Calculated properties

According to rev-vdW-DF2//r²SCAN+rVV10, the reaction HCl(g) → Cl(surface) + 1/2 H2(g) on Si0.5Ge0.5(100)-p(2×2) buckled dimers + 9.8 Cl/nm² (adsorbed on the bare surface) (1.23 nm² surface cell) (remark: r2SCAN+rVV10 missed its lab check on metals; a rebuilt layer, which a real surface needn't reach; one random arrangement of the alloy) has a mean differential reaction energy over the range from zero to this coverage of -1.19 eV.
At the r²SCAN level, an oxygen–zirconium divacancy in HfZrO4 [Pc] (O position, neighbour shell 2 Hf + 2 Zr averaging 2.19 Å, spin moment 0 μB at q = +2, 1 μB at q = +1, metastable at q = +1) (remark: a lower electronic state was found; one vibration describes it poorly; such values missed their lab check) shows a mean number of phonons emitted (Huang–Rhys factor) on relaxing in charge state +2 from the charge +1 geometry of 21, a ħω_eff, charge state q = +2, along the +2/+1 configuration coordinate of 71 meV and a ħω_eff, charge state q = +1, along the +2/+1 configuration coordinate of 30 meV.
According to RPBE//r²SCAN+rVV10, a fluorinated rutile GeO2(110) slab (initially 5.6 terminal F nm⁻² and 5.6 μ-F nm⁻²) with 0.9 O nm⁻² exchanged for 2 F each (1.07 nm² surface cell) (remark: a rebuilt layer, which a real surface needn't reach; sensitive to the slab's thickness) has a shift of the vacuum level from the unmodified surface, relative to the potential deep in the slab of -0.24 eV.
According to r²SCAN, (111) cleavage through a layer of substitutional Al on Cu sites in Cu [Fm-3m] (aluminum sheet concentration 18.09/nm², equivalent to 1 in each primitive planar cell, neutral supercell, split at an interlayer distance of 2.06 Å) has a traction at a rigid opening displacement of 0.25 Å of 17.9 GPa, a traction at a rigid opening displacement of 0.45 Å of 20.8 GPa, a traction at a rigid opening displacement of 0.65 Å of 18.9 GPa, a traction at a rigid opening displacement of 0.9 Å of 14.1 GPa, a traction at a rigid opening displacement of 1.4 Å of 6.74 GPa and a traction at a rigid opening displacement of 2.2 Å of 2.51 GPa.
At the ωB97M-V/C-PCM//B3LYP-D4 level, hydrolysis of the Si-N bond of SiF2-NH in ring SiF2NH(SiH2NH)3, a cluster model of silicon nitride, in water (3 additional explicit water molecules, pure water, associative mechanism) (remark: this method missed its lab check) shows a Gibbs energy ΔG at 25 °C of the third intermediate (an adduct) referenced to infinitely separated reactants of 10.6 kJ mol⁻¹, a ΔG(isolated reactants → Si–N cleavage TS4) at 25 °C of 21.6 kJ mol⁻¹ and a Gibbs free energy change from the separated reactants to the product complex at 25 °C of -12.1 kJ mol⁻¹.
At the optB88-vdW on rev-vdW-DF2 geometries level, an ordered monolayer of the phosphonic acid C7H9O3P (R-PO(OH)2 → RPO3H* + ½ H2, R = benzyl) on bare Pt(111) (5 molecules per nm², 2 per cell) (remark: this kind of calculation missed its lab check; such changes were mostly too negative; noisy by about 0.05 eV) shows a change in work function after coating (Δφ) of -1.87 eV.
At the DD-PBE0 on HSE06 geometries level, a substitutional calcium impurity at the aluminum site adjacent to a substitutional magnesium impurity at the aluminum site in wurtzite AlN [P63mc] (Q = +1, S = 3/2, point group ~Cs) (remark: a state with opposed spins is lower; the ground state is unsure) shows a combined contribution of all aluminum atoms to the net spin magnetisation of 0.00 electrons, a combined contribution of all calcium atoms to the net spin magnetisation of 0.14 electrons, a combined contribution of all magnesium atoms to the net spin magnetisation of 0.01 electrons and a combined contribution of all nitrogen atoms to the net spin magnetisation of 2.86 electrons.
According to PBEsol at r²SCAN's lattice, a native oxygen interstitial adjacent to a native oxygen interstitial in monoclinic ZrO2 [P21/c] (charge state -2, C1 symmetry) has an O-O bond distance at the defect site of 1.433 Å.
At the PBEsol level, atomic phosphorus adsorbed on the (0001) surface of Ru [P63/mmc] (unreconstructed, B step (close-packed, triangular microfacet) on vicinal (01-19), mean terrace width 10.5 Å, alternating A and B steps, one P per 8.1 Å of step, P at the step bonded to 1 Ru of the step foot, 2 Ru of the terrace and 2 Ru of the step edge) (remark: not checked against measurements) shows a ΔE vs. lowest-energy terrace site of -0.48 eV.
At the r²SCAN level, a Ga atom (bonded to 5 O; 2.55 Å from the defect) at interstitial H (charge +1; as a hydroxyl; nearest metals Ga at 2.3 Å, Zn at 2.3 Å, Ga at 2.4 Å, Ga at 2.5 Å and In at 2.8 Å) in amorphous In-Ga-Zn oxide (In:Ga:Zn = 1:4:1) (remark: not checked against measurements; a learned potential made the glass; without the cell's charged background, about 0.2 eV higher per unit of positive charge; with the core hole its sign may differ) shows a Ga 1s BE shift (initial state only) vs. mean Ga BE of the defect-free film of 0.21 eV and a defect-induced initial-state shift in the Ga 1s binding energy of the same atom of 0.19 eV.
According to r²SCAN+rVV10, the polar Pca2₁ phase of HfO2 with 12.5 cat.% La and compensating vacancies on 3.12% of O sites, the La filling adjacent cation planes perpendicular to b in turn (lowest unconstrained ferroelectric switching pathway identified for 32 f.u., Hf28La4O62 supercell, zero external stress) has an average volume per cation in the transition-state structure of 34.64 Å3 and a calculated energy band gap (at the transition state) of 4.01 eV.
At the HSE06//r²SCAN+rVV10 level, the reaction O(surface) + 2 HBr(g) → 2 Br(surface) + H2O(g) on tetragonal SrTiO3(001) with TiO2 termination, initially bare, after exchange of 0.8 O/nm², each for 2 Br (1.21 nm² surface cell) (remark: not checked against measurements) shows a mean differential reaction energy over the range from zero to this coverage of -2.02 eV.
At the r²SCAN+rVV10 level, an antiparallel bilayer of H-WTe2 on GaS sliding from AbbA BaB to AbbA CbC stacking (anion positions in capital letters, lowest plane first, strained to remove the lattice mismatch) (remark: not checked against measurements) shows an energy barrier for sliding out of AbbA BaB stacking of 21.64 meV per unit cell, a sliding barrier per area (out of AbbA BaB stacking) of 1.972 meV/Å² and a sliding barrier (out of AbbA CbC stacking) of 6.30 meV per unit cell.
According to G0W0@ωB97X-D3(BJ)//ωB97X-D3(BJ), gaseous SnF2(OH) (name: difluoro(hydroxo)tin) (remark: not checked against measurements) has an IE of occupied level 7, numbered from the top with degenerate levels merged of 14.9 eV, an IE of occupied level 8, numbered from the top with degenerate levels merged of 15.2 eV, an IE of occupied level 9, numbered from the top with degenerate levels merged of 15.7 eV, an IE of occupied level 10, numbered from the top with degenerate levels merged of 16.5 eV, an IE of occupied level 11, numbered from the top with degenerate levels merged of 16.8 eV and an IE of occupied level 12, numbered from the top with degenerate levels merged of 18.2 eV.
At the r²SCAN+rVV10 level, a Cl atom (bonded to In, and to Rh of the surface; one of 3 alike) of intact adsorbed InCl3 on clean (111) surface of rhodium (coverage 1.01 × 10¹⁴ cm⁻²) (remark: at best metastable, as a reacted form is lower) shows a bonded Cl–In distance of 2.66 Å, an interatomic distance of the Cl-Rh bond (adsorbate to substrate) of 2.44 Å and a vertical distance above the highest heavy atom of the adsorbate-free surface of 2.5 Å.
According to optB88-vdW//rev-vdW-DF2, the reaction Ir(hfac)(CO)2(g) + 5/2 N2H4(g) → Ir(s) + 2 CO2(g) + 5 HCN(g) + 6 HF(g) (hfac: hexafluoroacetylacetonate) (remark: this method missed its lab check, putting depositions too far uphill) has an electronic energy of reaction of 0.91 eV, a reaction free energy at 200 °C with each gas at 1 bar of -6.77 eV, a reaction free energy at 300 °C with each gas at 1 bar of -8.20 eV and a reaction free energy at 400 °C with each gas at 1 bar of -9.63 eV.
According to r²SCAN + one-dimensional multiphonon theory with HSE06 coupling, a substitutional titanium impurity at the hafnium site adjacent to an oxygen vacancy defect in m-HfO2 (on O bonded to 4 Hf at 2.20 Å on average, magnetization 1 μB per cell at charge -1 and 2 μB per cell at charge -2) (remark: such values missed their lab check badly, and real capture can be far faster) has a direct MPE electron capture cross section at 300 K (initial charge -1) of 5.8e-18 cm².
At the r²SCAN+rVV10 level, a free-standing (-111) film of 6 cation layers cut from monoclinic (P21/c) HfO2 (bare, doped with 2 Y for Hf and 1 O vacancy per 44 Å² cell, dopants in the second cation layer) (remark: this method missed its lab check; includes a move of the O vacancy to the surface) shows an energy of segregation from the film centre (negative if exothermic) of -0.535 eV per Y.
According to r²SCAN, Be on Ga's site next to N on As's site in zinc-blende GaAs [F-43m] (charge -1, C3v symmetry, local vibrational mode: the 2nd highest of 4, shared by the defect's N and Be, 2-fold degenerate) has a harmonic frequency ω of 474 1/cm, a harmonic mode frequency ω (64-site supercell, Brillouin zone sampled at one point) of 480 1/cm and a harmonic vibrational frequency with the defect's ¹⁴N replaced by ¹⁵N of 463 1/cm.
According to transition-state theory on HSE06-D3(BJ)//r²SCAN+rVV10, the ligand transfer F* + Al(CH3)3 → CH3* + AlF(CH3)2, which hands CH3 to a top In atom (originally bonded to 3 O and 3 F; already with 2 CH3 in place of as many F; already 2.7 Å from its original site) on fluorinated bixbyite In2O3(111), with 3.4 F per nm² (1.78 nm² cell) (remark: r2SCAN+rVV10 missed its lab check on barriers; a higher saddle may lie on the way; the products lie above the transition state; the reagent may bind far more strongly at the surface's O) has a log10 of the surface reaction rate constant in s⁻¹ at 150 °C, from the adsorbed state of 2.3, a log10 of the surface reaction rate constant in s⁻¹ at 250 °C, from the adsorbed state of 4.3 and a log10 of the surface reaction rate constant in s⁻¹ at 350 °C, from the adsorbed state of 5.7.
At the transition-state theory on r²SCAN+rVV10 level, the etch step (*O)2SiF2 + HCl(g) → (*O)SiClF2 + *OH (HCl breaking the Si-O back bond; once the site has reacted with 1 HF) on α-quartz SiO2(10-10) with 7.6 vicinal silanols per nm² (1.31 nm² cell) (remark: this method missed its lab check on barriers) shows a log₁₀ of the barrier-crossing rate (s⁻¹ per free site) from the gas phase at 25 °C and 1 Torr of -17.4, a log₁₀ of the barrier-crossing rate (s⁻¹ per free site) from the gas phase at 250 °C and 1 Torr of -9.1, a log₁₀ of the barrier-crossing rate (s⁻¹ per free site) from the gas phase at 600 °C and 1 Torr of -4.6, a log10 k (k in s⁻¹, reaction from the adsorbed state, 25 °C) of -13.6, a log10 k (k in s⁻¹, reaction from the adsorbed state, 250 °C) of -2.8 and a log10 k (k in s⁻¹, reaction from the adsorbed state, 600 °C) of 3.0.
At the HSE06 (relaxed in HSE06) level, one added water molecule (whole or as two hydroxyls) in amorphous In-Ga oxide (In:Ga = 1:5) (at a site beside a void where it rests at charge 0 as two hydroxyls, with O bonded to Ga at 1.97 Å, Ga at 2.12 Å, and O bonded to Ga at 1.93 Å, In at 2.17 Å) (remark: a learned potential made the glass; not checked against measurements, and a related check on crystals missed; one site in one model) shows an E(2 OH) − E(intact molecule) of -0.16 eV.
At the ωB97M-V/SMD//B3LYP-D4 with no outer waters level, aqueous [Y(H3SiO4)(OH)(H2O)6]⁺ (square antiprismatic, singlet, ligand bound by 1 O, protonated at O ×3; ligand, in any protonation state: silicate) shows an intrinsic atomic orbital (IAO) charge of the Y atom of 1.39 e, a sum of IAO partial charges over the atoms of the H3SiO4 ligand of -0.72 e, an IAO charge per coordinated H2O (avg.) of 0.14 e, a net IAO charge on coordinated hydroxide of -0.54 e and a partial charge on the most positive H atom from intrinsic atomic orbital analysis of 0.429 e.
According to harmonic transition-state theory on rev-vdW-DF2, the surface reaction CH3CH2OH_ads → CH3CHOH_ads + H_ads on Mo(110) with 2.7 × 10¹⁴ cm⁻² of preadsorbed CH2CHCH2 (surface cell area 1.12 nm²) (remark: this method missed its lab check on clean surfaces' barriers) has a log10 of the forward rate constant in s⁻¹ at 200 °C of 7.1, a log10 of the forward rate constant in s⁻¹ at 300 °C of 8.1, a log10 of the forward rate constant in s⁻¹ at 400 °C of 8.8 and a log₁₀(k_−1/s⁻¹), reverse step, per site with θ = 1 for each reacting adsorbate, T = 300 °C of 4.6.